Computed values

| Compound | Space group | Functional | Spectral reflectance R(λ) at 450 nm [%] | Spectral reflectance R(λ) at 550 nm [%] | Spectral reflectance R(λ) at 633 nm [%] | Spectral reflectance R(λ) at 650 nm [%] |
|---|---|---|---|---|---|---|
| ScMgSb | P4/nmm | r²SCAN | 41 | 47 | 42 | 41 |